Crystal  Symmetry  Functional  Remark  net spin moment [μB per atom]
trigonal Sc₆Hf₁₅C₁₉ (scandium hafnium carbide)  P3̄  r2SCAN meta-GGA  the magnetic order is undecided  0.05
cubic Cs₂RbCuF₆ (cesium rubidium copper fluoride)  Fm3̄m  r²SCAN+U  -  0.00